Simulation summary

formula & space group & case & method & result \\
\hline
MgLa2Zn3Al4 & P-4m2, tetragonal & - & r²SCAN & elastic constant C33 113.0 GPa; elastic constant C44 62.72 GPa; Poisson's ratio from the Hill-averaged bulk and shear moduli 0.215; speed of sound (longitudinal, polycrystalline) 5.314 km/s; aggregate shear-wave velocity V_S 3.203 km/s; Debye characteristic temperature from elastic data 383.4 K \\
Nb8Mo & I4/mmm, tetragonal & - & HSE12s & DOS within ~0.2 eV of E_F 1.070 states/eV per atom \\
CaNi2AlSi & I-4m2, tetragonal & on the lattice of CaNi2AlGa & BEEF-vdW & DOS within ~0.2 eV of E_F 0.614 states/eV per atom \\
BaCaAsH & P63mc & - & PBEsol & mean atomic volume 27.1 Å³/atom \\